{"compound": "Cs2IBr3F2", "space_group": "I4mm", "method": "DFT-HSE06", "excess enthalpy over a mechanical mixture of P4/mmm CsI2F and P4/mmm CsBr2F [meV/atom]": -29.13}